Within LAK on r2SCAN geometries, an O atom (bonded to 3 Ga; 3.36 Å from the defect) at interstitial H (charge +1; as a hydroxyl; nearest metals Zn at 2.5 Å, Ga at 2.5 Å, Ga at 2.6 Å, Zn at 2.6 Å and Ga at 2.7 Å) in amorphous InGaZnO_x (In/Ga/Zn molar ratio 1/4/1) (remark: such values missed their lab check; a learned potential made the glass) is found to have a ¹⁷O quadrupolar coupling constant C_Q of 5.64 MHz.